| formula | space group | system | functional | remark | result | lab value |
|---|---|---|---|---|---|---|
| TiTaMo4 | Cmmm | - | EAM (force field) | - | shear modulus (Hill average) 98.82 GPa; Young's modulus (Hill average) 258.1 GPa; Poisson's ratio (Hill average) 0.306; longitudinal speed of sound in a polycrystal 5.804 km/s; transverse speed of sound in a polycrystal 3.070 km/s; elastic Debye temperature 404.0 K | - |
| Mg3CrN4 | Pmn2_1 | - | HSE06 | - | calculated widest gap near the Fermi level 2.909 eV; calculated gap between filled and empty levels 2.909 eV | - |
| Mg2ZrO4 | I4_1/amd | Na substituting for Mg (Na_{Mg}), 1 in every 8 substituted | HSE06 | doubtful: it includes the strain energy of another functional's geometry | substitution energy 5.52 eV | - |
| Cd6ZnSe3Te4 | P1 | neutral Te self-interstitial (Te_{i}), 28-site supercell | r2SCAN | - | largest shift of a host atom 1.368 Å | - |
| SnSb4Se7 | P-3m1 | Li substituting for Sn, 1 in 4 | HSE06 | - | calculated widest gap near the Fermi level 0.305 eV; calculated gap between filled and empty levels 0.000 eV | - |
| ordered Sn0.5Ge0.5Se2 | - | Sb substituting for Sn (Sb_{Sn}) in a sheet, doped with 25% antimony | PBEsol+SOC | - | work function 5.48 eV | - |
| YRh2PdGa4 | R-3m | neutral Ga vacancy (V_{Ga}) (10-fold site), 32-site supercell | r2SCAN | - | mean outward shift of the defect site's first shell of neighbours -0.026 Å; largest shift of a host atom 0.072 Å | - |
| BaAs2P(001) slab | C2/m | d_slab = 9.0 Å | PBEsol | - | work function 2.46 eV | - |
| ordered Mg0.5Cd0.5Te | P1 | Hg substituting for Cd (Hg_{Cd}) (site 1 of 2), 1 in every 8 substituted | MACE-MPA-0 (machine-learned potential) | - | substitution energy 0.61 eV | - |
| CoCuSn2 | P-6m2 | - | AM05 | - | density of states within about 0.4 eV of the Fermi level 0.734 states/eV per atom | - |
| Ti4Ni7Ge6 | Im-3m | - | LDA | - | density of states within about 0.4 eV of the Fermi level 0.894 states/eV per atom | - |
| Yb7Au3 | P63mc | Ca substituting for Yb (site 1 of 3), 1 in 28 | N12 | - | density of states within about 0.4 eV of the Fermi level 0.572 states/eV per atom | - |
| Ba2TiMnSe6(10-10) slab | P-3m1 | d_slab = 12.0 Å | HSE06 | not the ground state | largest spin moment on one atom 3.504 μB | - |
| CrAu8(100) slab | I4/mmm | d_slab = 8.6 Å | HSE06 | - | net magnetic moment 0.50 μB per atom | - |
| Hf4AuSnN2 | P-6m2 | - | rMS-RPBEl | - | density of states within about 0.4 eV of the Fermi level 0.355 states/eV per atom | - |
| Mg2AgInTe4 | I-42m | Sc substituting for In (Sc_{In}), 1 in every 5 substituted | r2SCAN | - | substitution energy -1.71 eV | - |
| ZrPtIn5 | P4/mmm | Pd substituting for Pt (Pd_{Pt}), 1 in every 4 substituted | r2SCAN | - | density of states within about 0.4 eV of the Fermi level 0.430 states/eV per atom | - |
| titanium monotelluride (TiTe) | P-6m2 | - | HSE06 | - | density of states within about 0.4 eV of the Fermi level 0.270 states/eV per atom | - |
| CoGeTe | Pbca | neutral Te vacancy (V_{Te}), 24-atom supercell, elemental reference states | PBEsol | - | formation energy 3.10 eV | - |
| SrGaSb(010) slab | Pnma | d_slab = 9.7 Å | r2SCAN | - | mean distance to the nearest neighbour 2.898 Å; distance between the film's outermost nuclei 7.505 Å; shortest distance between two atoms 2.697 Å | - |
| TaSiC2(010) slab | Cm | d_slab = 6.5 Å | PBEsol | - | surface energy 2.11 J/m² | - |
| WTe2 | Pnma | - | HSE06+D3(BJ) | - | formation energy -0.14 eV per atom | WTe2 (Pmn21): formation enthalpy -38 kJ/mol (single crystal, 298.15 K, fluorine combustion calorimetry) |
| MgMn2O8 | P-3m1 | ultrathin sheet, 2L | rVV10 | doubtful | mean electron effective mass 3.77 electron masses | - |
| SrPdAuSi2(100) slab | I-4m2 | d_slab = 4.3 Å | PBEsol | doubtful | work function 3.75 eV | - |
| Mg6La2Ge3 | - | (10-10) film, about 7 Å thick (on the ordered crystal's own axes), with Sn for the outermost Ge | optB86b-vdW | - | work function 3.94 eV | - |
| RuRh5Pd2 | I4/mmm | - | LDA | - | density of states within about 0.4 eV of the Fermi level 1.316 states/eV per atom | - |
| MoRuNi | - | (010) thin film, approximately 8 Å thick, indexed in the ordered unit cell, with Cu on the outermost Ni sites | HSE06 | - | work function 4.71 eV | - |
| MoPd5 | P-62m | (10-10) surface, 8.3 Å film | N12 | - | work function 4.47 eV | - |
| CdHg4ZnS6 | Cm | - | r²SCAN+SOC | - | calculated band gap 0.39 eV | - |
| MgPt6Al | P4/mmm | neutral Pt vacancy (V_{Pt}) (next to 4 Al and 8 Pt), 32-site supercell | r2SCAN | - | mean outward shift of the defect site's first shell of neighbours -0.069 Å; largest shift of a host atom 0.092 Å | - |
| Pt5In3 | Pbam | - | r2SCAN | - | bulk modulus 183 GPa | - |
| Sc3AlSe4Te2 | C2 | - | rVV10 | - | calculated band gap 0.56 eV | - |